{"compound": "germanium monophosphide", "system": "two-dimensional (2D) nanosheet", "method": "PBEsol+D3", "calculated bandgap [eV]": 1.69}
{"compound": "rhombohedral CdMgTe₂", "space_group": "R3m", "method": "GW (G0W0 from PBE)", "calculated smallest direct gap [eV]": 2.271}
{"compound": "trigonal HgCdSe₂", "space_group": "P3m1", "method": "rev-vdW-DF2", "volume [A^3/atom]": 29.7}
{"compound": "monoclinic Cd₂Zn₃MgO₆", "space_group": "Cm", "system": "ε_biax = +1% in the (100) plane", "method": "SevenNet-l3i5 (machine-learned potential)", "volume [A^3/atom]": 13.9}
{"compound": "breithauptite (nickel monoantimonide)", "space_group": "P6₃/mmc", "system": "uniaxial [0001] strain of -2%", "method": "LDA", "N(E) within ~0.2 eV of E_F [states/eV per atom]": 0.501, "average v_F [10⁵ m/s]": 6.098, "E_strain [meV atom⁻¹]": 3.916, "uniaxial stress (tension positive) [GPa]": -3.459}
{"compound": "rhombohedral NiCo₃Mn", "space_group": "R3m", "system": "at a pressure of 4 GPa", "method": "r2SCAN", "N(E) within ~0.2 eV of E_F [states/eV per atom]": 0.920, "spin polarization near E_F [%]": -45.39, "max. atomic spin moment m_s [Bohr magnetons]": 2.656}
{"compound": "orthorhombic sodium lanthanum titanate", "space_group": "Amm2", "method": "PBE", "longest Ti–X distance (X = first-shell neighbor) [Å]": 2.042}
{"compound": "orthorhombic Ca₃AsSb", "space_group": "Pmm2", "method": "PBE", "modulus of rigidity (Hill average) [GPa]": 10.22, "modulus of elasticity (Hill average) [GPa]": 27.36, "ν_H": 0.338, "longitudinal wave velocity of the polycrystalline aggregate [km s⁻¹]": 3.816, "isotropic aggregate V_S [km s⁻¹]": 1.888}